Calculated properties

1. orthorhombic C2H8CdCl2N4S2 in Pmn21: r2SCAN+rVV10 elastic constant (C11) 49.9 GPa, elastic constant (C12) 16.9 GPa, elastic constant (C13) 11.9 GPa, elastic constant (C22) 48.9 GPa, elastic constant (C23) 5.6 GPa, elastic constant (C33) 21.8 GPa
2. rhombohedral SrCoF6 in R-3: r2SCAN+U elastic constant (C11) 41.2 GPa, elastic constant (C12) 12.1 GPa, elastic constant (C13) 15.6 GPa, elastic constant (C33) 53.7 GPa, elastic constant (C44) 23.2 GPa, elastic constant (C14) -8.5 GPa
3. orthorhombic BiVO4 in Pbcn: r2SCAN meta-GGA elastic constant (C11) 170 GPa, elastic constant (C12) 71.0 GPa, elastic constant (C13) 65.9 GPa, elastic constant (C22) 149 GPa, elastic constant (C23) 47.1 GPa, elastic constant (C33) 125 GPa
4. monoclinic Ba2CaSnSe4 in P2/m: r2SCAN+rVV10 elastic constant (C44) 36.1 GPa, elastic constant (C55) 37.0 GPa, elastic constant (C66) 26.6 GPa, elastic constant (C15) -13.7 GPa, elastic constant (C25) 13.7 GPa, elastic constant (C35) 1.1 GPa
5. cubic Sr2MgMoO6: r2SCAN meta-GGA elastic constant (C11) 260 GPa, elastic constant (C12) 86.0 GPa, elastic constant (C44) 94.0 GPa
6. tetragonal CsMnBi in P4/nmm: r2SCAN+rVV10 elastic constant (C11) 47.0 GPa, elastic constant (C12) 4.3 GPa, elastic constant (C13) 13.2 GPa, elastic constant (C33) 28.5 GPa, elastic constant (C44) 6.8 GPa, elastic constant (C66) 20.8 GPa
7. Rh3B in Cmcm: r2SCAN meta-GGA elastic constant (C11) 409 GPa, elastic constant (C12) 185 GPa, elastic constant (C13) 172 GPa, elastic constant (C22) 374 GPa, elastic constant (C23) 203 GPa, elastic constant (C33) 343 GPa
8. orthorhombic RbBF4 in Pnma: r2SCAN meta-GGA elastic constant (C44) 2.8 GPa, elastic constant (C55) 10.0 GPa, elastic constant (C66) 10.3 GPa
9. tetragonal Sr2PdZn4Ga3 in P-4m2: r2SCAN meta-GGA elastic constant (C11) 112 GPa, elastic constant (C12) 26.0 GPa, elastic constant (C13) 51.4 GPa, elastic constant (C33) 97.8 GPa, elastic constant (C44) 27.4 GPa, elastic constant (C66) 22.4 GPa
10. tetragonal Cu3GaSe4 in I-42m: r2SCAN meta-GGA elastic constant (C11) 86.2 GPa, elastic constant (C12) 67.6 GPa, elastic constant (C13) 64.9 GPa, elastic constant (C33) 93.8 GPa, elastic constant (C44) 29.3 GPa, elastic constant (C66) 29.4 GPa
11. monoclinic La6AsSe3S2 in C2/m: r2SCAN+rVV10 elastic constant (C46) -13.6 GPa
12. orthorhombic La2Mg4PdPt in Amm2: r2SCAN meta-GGA elastic constant (C11) 80.2 GPa, elastic constant (C12) 55.0 GPa, elastic constant (C13) 34.0 GPa, elastic constant (C22) 83.9 GPa, elastic constant (C23) 46.8 GPa, elastic constant (C33) 108 GPa
13. Cu2RuGa in P4/mmm: r2SCAN meta-GGA elastic constant (C11) 227 GPa, elastic constant (C12) 186 GPa, elastic constant (C13) 139 GPa, elastic constant (C33) 251 GPa, elastic constant (C44) 96.1 GPa, elastic constant (C66) 137 GPa
14. tetragonal La5Sn2OSe in P4/mmm: r2SCAN+rVV10 elastic constant (C11) 120 GPa, elastic constant (C12) 42.1 GPa, elastic constant (C13) 43.3 GPa, elastic constant (C33) 89.7 GPa, elastic constant (C44) 22.0 GPa, elastic constant (C66) 42.9 GPa
15. orthorhombic NiWO(PO4)2 in Pnma: r2SCAN+U elastic constant (C44) 30.4 GPa, elastic constant (C55) 11.0 GPa, elastic constant (C66) 39.6 GPa
16. Cu4GaSn in Cmcm: r2SCAN meta-GGA elastic constant (C44) 22.6 GPa, elastic constant (C55) 66.8 GPa, elastic constant (C66) 57.2 GPa
17. triclinic C12H20N10O6Zn in P-1: r2SCAN+rVV10 elastic constant (C24) 11.6 GPa, elastic constant (C25) -1.1 GPa, elastic constant (C26) -10.2 GPa, elastic constant (C34) 17.0 GPa, elastic constant (C35) -3.3 GPa, elastic constant (C36) -4.7 GPa
18. cubic Y2S3 in Ia-3: r2SCAN+rVV10 elastic constant (C11) 103 GPa, elastic constant (C12) 53.2 GPa, elastic constant (C44) 29.6 GPa
19. FeSiO3 in C2/c: r2SCAN+U elastic constant (C46) 2.4 GPa
20. triclinic CaZn2(AsO4)2 in P-1: r2SCAN meta-GGA elastic constant (C24) 0.9 GPa, elastic constant (C25) -4.0 GPa, elastic constant (C26) -10.5 GPa, elastic constant (C34) 2.6 GPa, elastic constant (C35) 1.8 GPa, elastic constant (C36) -12.3 GPa
21. monoclinic RuGe2 in C2/m: r2SCAN meta-GGA elastic constant (C44) 114 GPa, elastic constant (C55) 110 GPa, elastic constant (C66) 95.0 GPa, elastic constant (C15) 9.0 GPa, elastic constant (C25) 8.4 GPa, elastic constant (C35) -1.3 GPa
22. FePd in Pmma: r2SCAN meta-GGA elastic constant (C44) 28.4 GPa, elastic constant (C55) 27.4 GPa, elastic constant (C66) 46.7 GPa
23. RhPS4 in P-1: r2SCAN+rVV10 elastic constant (C45) 1.7 GPa, elastic constant (C46) 0.5 GPa, elastic constant (C56) 4.4 GPa
24. orthorhombic ZrRuIrZn in Pmmm: r2SCAN meta-GGA elastic constant (C11) 258 GPa, elastic constant (C12) 174 GPa, elastic constant (C13) 201 GPa, elastic constant (C22) 281 GPa, elastic constant (C23) 140 GPa, elastic constant (C33) 291 GPa